DFT results

- a-Ge–As–Se (32 at.% Ge, 14 at.% As and 54 at.% Se): r2SCAN with HSE06's shift (remark: a learned potential made the glass; this method failed a lab check: Tauc gap, between like materials) computed Tauc bandgap E_g 1.407 eV